DFT results

## Pd(111) whose terrace holds 1.0 F atoms per nm², etch step *PdF + *F → PdF2(g) (the Pd is an adatom, and takes F from the terrace), 1.05 nm² cell
r2SCAN+rVV10 results
remark: not checked against measurements; r2SCAN+rVV10's magnetism here may be an artefact; the open-shell product is less sure
net reaction energy after product desorption: 2.83 eV
desorption energy of the gaseous reaction product: 3.54 eV

## fluorinated m-ZrO<sub>2</sub>(-111) with 18.0 F/nm², ligand transfer F* + TiCl4 → Cl* + TiFCl3, which hands Cl to a top Zr atom (originally bonded to 5 F and 3 O; already with 1 Cl in place of as many F), 1.33 nm² cell
rev-vdW-DF2//r2SCAN+rVV10 results
remark: not checked against measurements; the ligand ends on another atom; the starting surface has a lower form; the surface is metastable, as it has a lower form
reaction energy from the most strongly bound state found to the separated products: 0.83 eV

## dissociation of adsorbed N(CH<sub>3</sub>)<sub>2</sub> into adsorbed CH<sub>3</sub>N and CH<sub>3</sub> on the Al-terminated (110) surface of D0₂₃ ZrAl<sub>3</sub>
RPBE//rev-vdW-DF2 results
remark: not checked against measurements
Δ<sub>r</sub>E for separately adsorbed species: -0.07 eV

## H-transfer step from adsorbed CH<sub>2</sub>CCH<sub>2</sub> to the Pt(111) surface, CH<sub>2</sub>CCH<sub>2</sub>* → CH<sub>2</sub>CCH* + H*
rev-vdW-DF2 results
remark: not checked against measurements
Δ<sub>r</sub>E for separately adsorbed species: 0.01 eV

## reaction Hf(N(CH3)2)2(NH3)* → Hf(HN(CH3)2)(N(CH3)2)(NH2)* on Hf/N-terminated HfN(100)
optB88-vdW//rev-vdW-DF2 results
remark: this method puts whole depositions too far uphill
Δ<sub>r</sub>E for separately adsorbed species: -0.01 eV

## dimerized Ge(100)-(2×1) with one terminal Ge-H bond per dimer atom, etch step (*Ge)Ge(OH)3 + HF(g) → *GeH + GeF(OH)3(g) (HF breaking the last Ge-Ge back bond; once the site has reacted with 2 H2O), 1.28 nm² cell
rev-vdW-DF2//r2SCAN+rVV10 results
remark: not checked against measurements; may include the relief of strain in an etched pit
ΣE(isolated products) − ΣE(isolated reactants): 0.11 eV
reaction energy before product desorption (relative to isolated reactants): -0.31 eV
energy required to desorb the volatile reaction product: 0.41 eV

## the reaction CHCHCCH(O)CH2CH2CC* → CHCHCCH(O)CH2CHCC* + H* on Rh(100)
optB88-vdW//rev-vdW-DF2 results
remark: not checked against measurements
Δ<sub>r</sub>E for separately adsorbed species: 0.59 eV

## reaction HBr* → Br* + H* on Si/Ti-terminated C54-TiSi2(131) (axes a < b < c)
rev-vdW-DF2 results
remark: not checked against measurements
Δ<sub>r</sub>E for separately adsorbed species: -1.65 eV

## amorphous SiOₓ with x = 1.5 (modelled as Si44O66), reaction Si-O + NH3 → Si-NH2 + H-O of one molecule with one Si-O bond, at one 1.63 Å bond picked for a low transition state, with the attacked Si bonded to 3 O and 1 Si, and the leaving O to 2 Si at an angle of 157° to the bond
r2SCAN on r2SCAN+rVV10 geometries results
remark: the same calculation in r2SCAN+rVV10 missed its lab check on reaction energies; the glass is a bond-switching model
E(product) − E(empty glass) − E(free molecule): 0.82 eV

## reaction Zr(CH3)2Cp2* + H* → Zr(CH3)Cp2* + CH4* on Si-terminated ZrSi2(021) (axes c < a < b)
rev-vdW-DF2 results
remark: this method puts whole depositions too far uphill
Δ<sub>r</sub>E for separately adsorbed species: -0.44 eV

## CH<sub>3</sub>CH<sub>2</sub>CH<sub>2</sub>CH(ads) → CH<sub>3</sub>CH<sub>2</sub>CH<sub>2</sub>C(ads) + H(ads) on hexagonal MoSi<sub>2</sub>(10-11) (Si termination)
RPBE//rev-vdW-DF2 results
remark: not checked against measurements
Δ<sub>r</sub>E for separately adsorbed species: 0.49 eV

## the reaction CH3C(O)CHCCH2* → CH2CCHC(CH2)O* + H* on Al/Ru-terminated RuAl(110)
r2SCAN+rVV10//rev-vdW-DF2 results
remark: not checked against measurements; the slab's lower magnetic state isn't used
Δ<sub>r</sub>E for separately adsorbed species: -0.25 eV